First-principles data

We ran optB88-vdW//r²SCAN+rVV10 on the reaction AlCl3 → AlCl2* + Cl* at a full inhibitor layer of butanethiol (bound by BuSH → C4H9S* + ½ H2; 6.1 per nm²) on W (110), bare (slab cell with a surface area of 1.48 nm²) (remark: not checked against measurements; the inhibitors move aside, over an unknown barrier; the top may be a constrained point on the way into the layer) and found that its ETS relative to the separated reactants is 2.53 eV.
When the reaction O-H* + Mo(PhEt)2 → O-Mo(PhEt)(PhEt·H)* (Mo(PhEt)2 = bis(ethylbenzene)molybdenum) on amorphous HfO2 with 6.7 OH/nm² (slab cell with a surface area of 1.19 nm²) is calculated with HSE06-D3(BJ)//r²SCAN+rVV10 (remark: r2SCAN+rVV10 missed its lab check on barriers; a lower path may exist; crowded by its periodic images; one patch of a glass that a learned potential made), the barrier height measured from the adsorbed state is 1.90 eV and the ETS relative to the separated reactants is 0.25 eV.
We ran HSE06-D3(BJ)//r²SCAN+rVV10 on the reaction Ru(chd)(cymene·H)* + H2 → Ru(cymene·H)(H2)* + chd on amorphous WO3 with 4.1 OH per nm² (a model of tungsten's native oxide), carrying the product of O-H* + Ru(cymene)(chd) → O-Ru(chd)(cymene·H)* (slab cell with a surface area of 1.46 nm²) (remark: not checked against measurements; one patch of a glass that a learned potential made) and found that its ΔE, separated reactants → separated products is 0.81 eV.
When H2 adsorbed on TiN(111), with a full layer of O in the places of the next N, and H on one O in three, carrying the product of O-H* + Mo(MeCp)(CO)2(NO) → O-Mo(CO)2(NO)* + MeCpH (0.93 nm² cell) is calculated with r²SCAN+rVV10, the change in the cell's dipole moment on adsorption (positive if its positive end points outward) is 0.02 e Å, the ΔΦ is -0.03 eV, the ZPE correction to E_ads is 0.06 eV and the harmonic ΔS of adsorption at 250 °C and 1 bar is -75 J/(mol K).
We ran transition-state theory on rev-vdW-DF2//r²SCAN+rVV10 on the reaction Ru(EtCp)2 → C14H17Ru* + H* (by C-H scission, on the surface's metal atoms; Ru(EtCp)2 = bis(ethylcyclopentadienyl)ruthenium) at a full inhibitor layer of butanethiol (bound by BuSH → C4H9S* + ½ H2; 5.7 per nm²) on (2×2)-O/Ru(0001) with 1/4 ML of O at hcp sites (supercell area 1.76 nm², p_gas = 10 Pa) (remark: not checked against measurements; from a constrained structure, not a true saddle; the final products' energy is unknown; with estimated vibrations) and found that its log10 of the net turnover frequency in s⁻¹ at 150 °C, neglecting competing reactions is -66.9, its log10 of the net turnover frequency in s⁻¹ at 250 °C, neglecting competing reactions is -54.2 and its log10 of the net turnover frequency in s⁻¹ at 350 °C, neglecting competing reactions is -45.6.
When bis(cyclopentadienyl)nickel adsorbed on methylated amorphous SiO2 (a model of SiOCH), with 2.8 Si-CH3 and 1.4 OH per nm² (1.45 nm² cell) is calculated with transition-state theory on HSE06-D3(BJ)//r²SCAN+rVV10 (remark: not checked against measurements; one patch of a glass that a learned potential made; the slab may have a lower form), the kB T² d ln k_des/dT for molecular desorption at 250 °C is 0.58 eV, the log10 of the first-order rate constant for molecular desorption in s⁻¹ at 150 °C is 9.5, the log10 of the first-order rate constant for molecular desorption in s⁻¹ at 250 °C is 10.8, the log10 of the first-order rate constant for molecular desorption in s⁻¹ at 350 °C is 11.7 and the log10 of the first-order rate constant for molecular desorption in s⁻¹ at 450 °C is 12.3.
When bis(cyclopentadienyl)cobalt adsorbed on bare Mo(110) (1.12 nm² cell) is calculated with rev-vdW-DF2//r²SCAN+rVV10 (remark: this method missed its lab check on desorption; crowded by its periodic images; the adsorbed molecule has a nearly broken bond), the molecular adsorption energy (negative if bound) is -4.32 eV.
We ran r²SCAN+rVV10 on the reaction Ru(acac)(CO)2* + H2 → RuH(CO)2* + Hacac on AlN(0001), with NH2 on three in four of the top Al atoms and NH3 on the rest, carrying the product of N-H* + Ru(acac)2(CO)2 → N-Ru(acac)(CO)2* + Hacac (slab cell with a surface area of 1.00 nm²) (remark: the polar slab has an unscreened field; the precursor's own reaction is doubtful) and found that its Bader net atomic charge of the reacting Ru at the saddle point is 1.15 e.